Computed values

ωB97X-D3(BJ) gives the reactant complex of the gas-phase ligand exchange NiH(tmeda)Cl + AlH3 → NiH2(tmeda) + AlH2Cl (triplet; tmeda: tetramethylethylenediamine) a Ni-Al distance (additional bond between the two reactants) of 2.51 Å, a Ni-Al Mayer bond order (additional bond between the two reactants) of 0.42, a H-Al distance (additional bond between the two reactants) of 1.71 Å, a H-Al Mayer bond order (additional bond between the two reactants) of 0.55, a total Hirshfeld charge on the first reactant's atoms of 0.19 e and a net spin population on the first reactant's atoms of 1.86.